Simulation summary

YV$_{2}$Ge$_{2}$ (I4/mmm, tetragonal) | LAK (remark: doubtful: it includes the strain energy of another functional's geometry) | formation energy: -0.56 eV/atom
NbReMo$_{2}$Se$_{8}$ (Pmm2, orthorhombic) | r2SCAN+D3(BJ) | mean density of states in a window of roughly ±0.4 eV centred on E$_{F}$: 0.397 states/eV per atom
Al3 Cu3 Nb1 W1 (P4mm) | r²SCAN | mass per unit volume: 8.001 g/cc | average nearest-neighbor distance: 2.614 Å | lattice parameter a: 3.779 Å | unit-cell parameter c: 7.971 Å | average distance from the W site to its 12 nearest neighbors: 2.725 Å
TaHfRu$_{6}$ (P4/mmm, tetragonal) | PET-OMAD-S (machine-learned potential) | formation energy: -0.19 eV/atom